Relaxed structures from a DFT study of the etch step (*Si)2(*SiH)SiH + CF3(g) → (*Si)2(*SiH)Si• + CHF3(g) (CF3• taking H) on Si(100)-(2×1), with one H on each dimer atom

They can include metastable forms, forms that only their symmetry keeps from distorting, and reference structures, such as a clean host or a free molecule. Many lattices were held, and may come from another functional. Learned potentials proposed many of the starting structures, and made any amorphous part.

A slab (1 C, 3 F, 24 H and 56 Si atoms, net moment 1 μB), relaxed in r2SCAN+rVV10 with the first 32 atoms held:
84
Lattice="10.8715 0 0 0 10.8715 0 0 0 27.5" pbc="T T F"
H 0.806 0.806 6.005
H 6.239 0.804 6
H 1.912 1.912 6.005
H 7.35 1.914 6
H 3.524 3.524 6.005
H 8.957 3.522 6
H 4.63 4.63 6.005
H 10.068 4.632 6
H 0.804 6.239 6
H 6.242 6.242 6.005
H 7.348 7.348 6.005
H 1.914 7.35 6
H 3.522 8.957 6
H 8.959 8.959 6.005
H 4.632 10.068 6
H 10.066 10.066 6.005
Si 0 0 6.928
Si 5.436 0 6.928
Si 2.718 2.718 6.928
Si 8.154 2.718 6.928
Si 0 5.436 6.928
Si 5.436 5.436 6.928
Si 2.718 8.154 6.928
Si 8.154 8.154 6.928
Si 4.077 1.359 8.287
Si 9.513 1.359 8.287
Si 1.359 4.077 8.287
Si 6.795 4.077 8.287
Si 4.077 6.795 8.287
Si 9.513 6.795 8.287
Si 1.359 9.513 8.287
Si 6.795 9.513 8.287
Si 8.13 0.024 9.642
Si 5.457 2.696 9.643
Si 10.849 2.742 9.641
Si 8.177 5.412 9.641
Si 2.693 5.459 9.642
Si 0.023 8.13 9.641
Si 5.413 8.175 9.642
Si 2.742 10.848 9.64
Si 1.359 1.358 10.912
Si 4.074 4.079 10.917
Si 6.797 6.796 10.915
Si 9.511 9.511 10.912
Si 6.795 1.361 11.081
Si 9.514 4.079 11.08
Si 1.356 6.793 11.082
Si 4.077 9.511 11.078
Si -0.001 0 12.221
Si 2.72 2.717 12.231
Si 5.436 5.434 12.23
Si 8.156 8.153 12.23
Si 8.156 2.722 12.478
Si 10.865 5.442 12.486
Si 2.711 8.157 12.477
Si 5.437 10.868 12.477
Si 9.587 1.28 13.711
Si 4.002 1.428 13.717
Si 1.424 3.999 13.719
Si 6.726 4.158 13.719
Si 4.152 6.733 13.715
Si 9.432 6.877 13.732
Si 6.871 9.437 13.717
Si 1.275 9.59 13.716
Si 2.212 0.5 14.932
Si 0.508 2.197 14.929
Si 4.942 3.214 14.929
Si 3.25 4.907 14.869
Si 7.641 5.948 14.947
Si 5.942 7.652 14.938
Si 10.36 8.671 14.943
Si 8.658 10.37 14.933
H 2.585 0.126 16.328
H 0.128 2.552 16.329
H 5.31 2.844 16.326
H 7.998 5.569 16.343
H 5.558 8.031 16.33
H 10.738 8.321 16.34
H 8.279 10.755 16.325
F 10.851 5.478 16.423
H 1.362 4.521 17.517
C 0.505 5.189 17.629
F 0.868 6.338 18.21
F 10.418 4.623 18.372

A slab (1 C, 3 F, 24 H and 56 Si atoms, net moment 1 μB), relaxed in r2SCAN+rVV10 with the first 32 atoms held:
84
Lattice="10.8715 0 0 0 10.8715 0 0 0 27.5" pbc="T T F"
H 0.806 0.806 6.005
H 6.239 0.804 6
H 1.912 1.912 6.005
H 7.35 1.914 6
H 3.524 3.524 6.005
H 8.957 3.522 6
H 4.63 4.63 6.005
H 10.068 4.632 6
H 0.804 6.239 6
H 6.242 6.242 6.005
H 7.348 7.348 6.005
H 1.914 7.35 6
H 3.522 8.957 6
H 8.959 8.959 6.005
H 4.632 10.068 6
H 10.066 10.066 6.005
Si 0 0 6.928
Si 5.436 0 6.928
Si 2.718 2.718 6.928
Si 8.154 2.718 6.928
Si 0 5.436 6.928
Si 5.436 5.436 6.928
Si 2.718 8.154 6.928
Si 8.154 8.154 6.928
Si 4.077 1.359 8.287
Si 9.513 1.359 8.287
Si 1.359 4.077 8.287
Si 6.795 4.077 8.287
Si 4.077 6.795 8.287
Si 9.513 6.795 8.287
Si 1.359 9.513 8.287
Si 6.795 9.513 8.287
Si 8.13 0.023 9.641
Si 5.459 2.694 9.642
Si 10.849 2.741 9.642
Si 8.178 5.412 9.641
Si 2.694 5.459 9.642
Si 0.023 8.13 9.641
Si 5.412 8.178 9.641
Si 2.741 10.849 9.641
Si 1.36 1.359 10.914
Si 4.076 4.075 10.914
Si 6.796 6.795 10.911
Si 9.511 9.512 10.912
Si 6.795 1.359 11.082
Si 9.512 4.076 11.081
Si 1.359 6.794 11.081
Si 4.077 9.514 11.081
Si 10.87 0.001 12.224
Si 2.718 2.716 12.23
Si 5.437 5.436 12.223
Si 8.153 8.153 12.227
Si 5.435 0.001 12.483
Si 8.154 2.718 12.482
Si -0.001 5.435 12.482
Si 2.717 8.155 12.479
Si 9.591 1.282 13.719
Si 3.999 1.436 13.725
Si 1.435 3.998 13.721
Si 6.716 4.156 13.717
Si 4.158 6.721 13.712
Si 9.435 6.872 13.72
Si 6.872 9.436 13.72
Si 1.28 9.591 13.715
Si 2.209 0.502 14.939
Si 0.508 2.207 14.94
Si 4.93 3.229 14.939
Si 3.228 4.933 14.927
Si 7.645 5.943 14.937
Si 5.943 7.646 14.937
Si 10.364 8.663 14.935
Si 8.662 10.365 14.937
H 2.583 0.107 16.328
H 0.122 2.585 16.332
H 5.316 2.86 16.333
H 2.847 5.327 16.317
H 8.022 5.563 16.331
H 5.561 8.021 16.331
H 10.744 8.289 16.329
H 8.285 10.742 16.331
F 2.792 2.501 17.876
C 2.411 3.643 18.428
F 3.44 4.274 18.967
F 1.454 3.443 19.315

A slab (1 C, 3 F, 24 H and 56 Si atoms, net moment 1 μB), relaxed in r2SCAN+rVV10 with the first 32 atoms held:
84
Lattice="10.8715 0 0 0 10.8715 0 0 0 27.5" pbc="T T F"
H 0.806 0.806 6.005
H 6.239 0.804 6
H 1.912 1.912 6.005
H 7.35 1.914 6
H 3.524 3.524 6.005
H 8.957 3.522 6
H 4.63 4.63 6.005
H 10.068 4.632 6
H 0.804 6.239 6
H 6.242 6.242 6.005
H 7.348 7.348 6.005
H 1.914 7.35 6
H 3.522 8.957 6
H 8.959 8.959 6.005
H 4.632 10.068 6
H 10.066 10.066 6.005
Si 0 0 6.928
Si 5.436 0 6.928
Si 2.718 2.718 6.928
Si 8.154 2.718 6.928
Si 0 5.436 6.928
Si 5.436 5.436 6.928
Si 2.718 8.154 6.928
Si 8.154 8.154 6.928
Si 4.077 1.359 8.287
Si 9.513 1.359 8.287
Si 1.359 4.077 8.287
Si 6.795 4.077 8.287
Si 4.077 6.795 8.287
Si 9.513 6.795 8.287
Si 1.359 9.513 8.287
Si 6.795 9.513 8.287
Si 8.13 0.023 9.641
Si 5.459 2.695 9.641
Si 10.848 2.742 9.641
Si 8.178 5.413 9.641
Si 2.694 5.459 9.642
Si 0.023 8.129 9.641
Si 5.413 8.177 9.641
Si 2.742 10.848 9.641
Si 1.36 1.36 10.912
Si 4.076 4.076 10.913
Si 6.796 6.795 10.913
Si 9.512 9.511 10.912
Si 6.796 1.36 11.08
Si 9.514 4.078 11.082
Si 1.357 6.793 11.082
Si 4.077 9.512 11.08
Si 0 0 12.221
Si 2.717 2.719 12.229
Si 5.436 5.435 12.225
Si 8.155 8.152 12.229
Si 5.436 0.001 12.479
Si 8.155 2.72 12.48
Si -0.001 5.436 12.488
Si 2.716 8.152 12.478
Si 9.591 1.282 13.713
Si 4.001 1.435 13.717
Si 1.436 3.998 13.726
Si 6.719 4.156 13.718
Si 4.154 6.719 13.715
Si 9.434 6.873 13.727
Si 6.871 9.438 13.717
Si 1.28 9.59 13.712
Si 2.213 0.501 14.931
Si 0.51 2.2 14.934
Si 4.932 3.223 14.936
Si 3.232 4.927 14.933
Si 7.639 5.948 14.94
Si 5.939 7.65 14.934
Si 10.363 8.67 14.934
Si 8.66 10.369 14.933
H 2.589 0.121 16.325
H 0.129 2.552 16.332
H 5.308 2.848 16.331
H 2.859 5.31 16.331
H 7.996 5.571 16.339
H 5.559 8.027 16.328
H 10.743 8.315 16.331
H 8.284 10.749 16.326
F 10.81 5.404 16.598
C 0.577 5.479 17.757
F 0.186 6.534 18.447
F 0.425 4.369 18.455

A slab (1 C, 3 F, 24 H and 56 Si atoms, net moment 1 μB), relaxed in r2SCAN+rVV10 with the first 32 atoms held:
84
Lattice="10.8715 0 0 0 10.8715 0 0 0 27.5" pbc="T T F"
H 0.806 0.806 6.005
H 6.239 0.804 6
H 1.912 1.912 6.005
H 7.35 1.914 6
H 3.524 3.524 6.005
H 8.957 3.522 6
H 4.63 4.63 6.005
H 10.068 4.632 6
H 0.804 6.239 6
H 6.242 6.242 6.005
H 7.348 7.348 6.005
H 1.914 7.35 6
H 3.522 8.957 6
H 8.959 8.959 6.005
H 4.632 10.068 6
H 10.066 10.066 6.005
Si 0 0 6.928
Si 5.436 0 6.928
Si 2.718 2.718 6.928
Si 8.154 2.718 6.928
Si 0 5.436 6.928
Si 5.436 5.436 6.928
Si 2.718 8.154 6.928
Si 8.154 8.154 6.928
Si 4.077 1.359 8.287
Si 9.513 1.359 8.287
Si 1.359 4.077 8.287
Si 6.795 4.077 8.287
Si 4.077 6.795 8.287
Si 9.513 6.795 8.287
Si 1.359 9.513 8.287
Si 6.795 9.513 8.287
Si 8.131 0.023 9.641
Si 5.459 2.694 9.641
Si 10.849 2.742 9.642
Si 8.178 5.412 9.642
Si 2.694 5.459 9.642
Si 0.023 8.129 9.642
Si 5.413 8.177 9.641
Si 2.741 10.848 9.641
Si 1.36 1.36 10.913
Si 4.076 4.076 10.912
Si 6.796 6.796 10.912
Si 9.512 9.512 10.913
Si 6.796 1.36 11.08
Si 9.515 4.079 11.082
Si 1.357 6.793 11.082
Si 4.076 9.512 11.08
Si 0.001 0 12.224
Si 2.719 2.718 12.228
Si 5.437 5.436 12.223
Si 8.155 8.153 12.229
Si 5.437 -0.001 12.478
Si 8.156 2.72 12.48
Si 0 5.436 12.489
Si 2.716 8.152 12.48
Si 9.591 1.282 13.715
Si 4.003 1.434 13.717
Si 1.439 3.998 13.725
Si 6.72 4.157 13.715
Si 4.155 6.717 13.714
Si 9.434 6.875 13.727
Si 6.871 9.437 13.717
Si 1.28 9.589 13.716
Si 2.215 0.501 14.933
Si 0.513 2.201 14.934
Si 4.937 3.221 14.933
Si 3.238 4.923 14.932
Si 7.638 5.947 14.938
Si 5.939 7.649 14.933
Si 10.36 8.671 14.939
Si 8.658 10.37 14.933
H 2.59 0.124 16.328
H 0.137 2.559 16.334
H 5.318 2.847 16.327
H 2.885 5.303 16.333
H 7.996 5.569 16.336
H 5.558 8.026 16.327
H 10.738 8.314 16.337
H 8.281 10.75 16.327
F 10.864 5.477 16.433
C 0.397 5.113 17.642
F 10.282 4.559 18.321
F 0.911 6.138 18.296
